Simulation summary

Task: estimate the DFT-LDA result for Cs2HgSnTe4 (I-42m).
Answer: average electron effective mass 0.34 mₑ

Task: estimate the SevenNet-l3i5 (machine-learned potential) result for Tc(Ru) in RuAl₂ (Fddd, No. 70) (on 1 of 8 sublattice sites).
Answer: ΔE_sub 0.72 eV

Q: What does DFT (r2SCAN) give for an AgInSeTe(010) slab (Cc, No. 9) (13.3 Å thick layer)?
A: The electron affinity is 4.39 eV.

Q: What does hybrid DFT (HSE06) give for the (11-20) surface of Ti2PdN (P63/mmc) (7.4 Å film)?
A: The work function is 3.43 eV.